First-principles data

At the r2SCAN+rVV10 level, a neutral sulfur-on-aluminum antisite in rhombohedral aluminum tin sulfide AlSnS2 (R-3m, No. 166) (28-atom cell, from the pure elements) (remark: doubtful: it includes the strain energy of another functional's geometry) shows a formation enthalpy of 4.56 eV.
According to r2SCAN+SOC, a neutral vacancy on the sulfur sublattice in orthorhombic Sc4As3S (Cmmm, No. 65) (32-atom cell, from the pure elements) (remark: doubtful: it includes the strain energy of another functional's geometry) has a formation enthalpy of 4.83 eV.